DFT results

r2SCAN+rVV10 predicts that ZnMg$_2$S$_3$ [Cmc2$_1$, No. 36] has a crystallographic density D$_x$ of 2.71 g/cm^3, a formation energy with respect to competing phases of 44 meV/atom and a cohesion energy of 3.84 eV/atom.
r2SCAN+rVV10 gives Pr$_4$SiTe$_3$ [I4/mmm, No. 139] a crystallographic density D$_x$ of 6.36 g/cm^3, a formation energy with respect to competing phases of 31 meV/atom and a N(E$_F$) of 0.38 per eV per atom.
DFT-r2SCAN predicts that Ti$_2$CuO$_5$ [C2/c, No. 15] has a crystallographic density D$_x$ of 4.71 g/cm^3, a formation energy with respect to competing phases of 62 meV/atom and a cohesion energy of 6.06 eV/atom.
Experimentally, HfBe2 (P6/mmm) has a density of 8.322 g/cm³ (X-ray density). DFT-r2SCAN predicts that HfBe2 [P6/mmm] has a crystallographic density D$_x$ of 8.33 g/cm^3, a formation energy with respect to competing phases of 3 meV/atom, a cohesion energy of 4.85 eV/atom and a N(E$_F$) of 0.49 per eV per atom.
r2SCAN+rVV10 predicts that In3Te [R-3m] has a crystallographic density D$_x$ of 6.81 g/cm^3, a formation energy with respect to competing phases of 48 meV/atom, a cohesion energy of 2.78 eV/atom and a N(E$_F$) of 0.38 per eV per atom.
r2SCAN+rVV10 gives Si$_4$SeS$_3$ [P-1, No. 2] a crystallographic density D$_x$ of 2.97 g/cm^3, a formation energy with respect to competing phases of 444 meV/atom, a cohesion energy of 3.97 eV/atom and a N(E$_F$) of 0.03 per eV per atom.
HSE06+D3 predicts that Sm2InH2 [I4/mmm] has a crystallographic density D$_x$ of 7.83 g/cm^3 and a formation energy with respect to competing phases of -37 meV/atom.
DFT-r2SCAN predicts that Al$_8$Fe$_4$Lu [I4/mmm, No. 139] has a crystallographic density D$_x$ of 5.47 g/cm^3, a formation energy with respect to competing phases of -29 meV/atom, a cohesion energy of 4.36 eV/atom and a N(E$_F$) of 0.45 per eV per atom.